DFT results

rev-vdW-DF2 gives the reaction Ni(CH3C(O)CC(CH3)O)* → Ni* + CH3C(O)CC(CH3)O* on Al/Ni-terminated NiAl(110) (remark: this method missed its lab check; no saddle was found on the path) a peak energy of the proposed reaction pathway with respect to the adsorbed reactant of 0.39 eV.
transition-state theory on rev-vdW-DF2//r2SCAN+rVV10 (no better than guessing on published processes) gives the initial uptake of bis(tert-butylimido)bis(dimethylamido)molybdenum after the inhibitor ethanol (100 Pa; a layer with a one-molecule gap in each cell wherever it stays) on clean Mo(110) vs. amorphous SiO2 with 4.1 OH/nm² (precursor partial pressure 10 Pa) (remark: this method missed its lab check on sticking probabilities; first steps on ideal surfaces, not a film's selectivity; one patch of a glass that a learned potential made; the slab has a lower form; this approach missed its lab check on selectivity; uptake on Mo(110) is rough; uptake on SiO2 may be too high) a log10(R_Mo(110)/R_SiO2) for uptake at 150 °C of -33.0, a log10(R_Mo(110)/R_SiO2) for uptake at 250 °C of -28.9 and a log10(R_Mo(110)/R_SiO2) for uptake at 350 °C of -26.3.
RPBE//rev-vdW-DF2 gives dissociation of adsorbed CH3OH into adsorbed CH2OH and an adsorbed H atom on Si-terminated IrSi(011) (axes b < a < c) a forward activation barrier from the adsorbed reactant of 1.62 eV and an Ea,app (from the gas-phase reactant) of 1.23 eV.
rev-vdW-DF2 predicts that gaseous Sr(C5Me5)2(C4H10O) (C4H10O has SMILES CCOCC) (from the crystal with space group P212121, 4 formula units per primitive cell, an ordered model of a disordered crystal) has a net dipole moment of 5.59 D, a mean Sr-O bond length of 2.598 Å and a mean Sr-C bond length of 2.809 Å.
r2SCAN meta-GGA predicts that the Ni_i defect in ferroelectric orthorhombic hafnia (most stable configuration on the diffusion path) (remark: the supercell may bias an open shell's anisotropy; not checked against measurements) has a lowest eigenvalue of the elastic dipole tensor in charge state +2, with the Fermi level at the VBM (positive for lattice expansion) of 12.6 eV, an intermediate principal value of the elastic dipole tensor (positive = expansive) for charge state +2, Fermi level at the VBM of 15.1 eV and a most positive principal value of the elastic dipole tensor for charge state +2, Fermi level pinned at the VBM (positive for an expansive defect) of 30.1 eV.
r2SCAN+rVV10 predicts that pseudomorphic Ni on fcc Co(100) (3 monolayers) has a work function of 5.05 eV, a d_min(first layer–Co_sub) of 2.46 Å, a QTAIM (Bader) charge per atom of the first layer of -0.08 e, an unsigned Hirshfeld spin moment per atom in the outermost layer of 0.79 μ_B and an Ed − EF of the surface layer of -1.69 eV.
HSE06 hybrid DFT predicts that the C_O–V_O pair in baddeleyite (zirconium dioxide) (charge -1, spin 1/2, on the O site with 4 Zr at a mean 2.21 Å and the O site with 3 Zr at a mean 2.09 Å, about C1 symmetry, nucleus: O with 3 Zr at 2.05 to 2.16 Å, 3.6 Å from the atom with the most spin) has a ¹⁷O A-tensor eigenvalue of smallest magnitude of -6.28 MHz, an intermediate-magnitude principal value of the ¹⁷O hyperfine tensor of -6.39 MHz, a largest-magnitude principal value of the ¹⁷O hyperfine tensor of -13.3 MHz and an A_iso^core(¹⁷O) of 1.63 MHz.
B2GP-PLYP-D3(BJ)//ωB97X-D3(BJ) gives the reaction Pt(CO)2(PH3)(g) → Pt(CO)2(g) + PH3(g) (remark: not checked against measurements) a 0 K bond dissociation energy of 0.99 eV.